At the HLE17 level, In incorporated on the Zn sublattice (In_Zn) (site 1 of 3) in ordered Mg0.375Cd0.125Zn0.5O (C2) (substitution level 1/8) shows a calculated widest gap near the Fermi level of 2.627 eV and a calculated gap between filled and empty levels of 0.000 eV.

At the DFT-HSE06 level, Ru incorporated on the W sublattice (Ru_W) in tetragonal tungstic oxide (P4/ncc) (substitution level 1/8) (remark: doubtful) shows a calculated widest gap near the Fermi level of 0.830 eV. Experiment gives WO3 (P21/c) a band gap of 2.8 eV (n-type).

According to SCAN+rVV10, Pb incorporated on the Cu sublattice (Pb_Cu) in CuYBaS3 (Cmcm) (substitution level 1/6) has a calculated widest gap near the Fermi level of 1.339 eV and a calculated gap between filled and empty levels of 0.000 eV.

According to DFT-HSE06, Lu incorporated on the Y sublattice (Lu_Y) in perovskite lanthanum yttriate (substitution level 1/8) has a calculated widest gap near the Fermi level of 6.356 eV and a calculated gap between filled and empty levels of 6.356 eV.